DFT results

[r2SCAN + SOC] LaBi3Se6 (space group P21/m, no. 11): valence spin splitting = 0.00 meV, valence spin splitting coefficient α = 0.00 eV Å, conduction spin splitting = 0.00 meV, conduction spin splitting coefficient α = 0.00 eV Å
[r2SCAN + SOC] KBeF3 (space group P212121, no. 19): valence spin splitting = 0.00 meV, conduction spin splitting = 0.00 meV
[r2SCAN + SOC] C18H12F4 (space group P-1, no. 2): valence spin splitting = 0.00 meV, valence spin splitting coefficient α = 0.00 eV Å, conduction spin splitting = 0.00 meV, conduction spin splitting coefficient α = 0.00 eV Å
[r2SCAN + SOC] CuNbS2 (space group P63/mmc, no. 194): valence spin splitting = 0.00 meV, valence spin splitting coefficient α = 0.00 eV Å, conduction spin splitting = 0.00 meV, conduction spin splitting coefficient α = 0.00 eV Å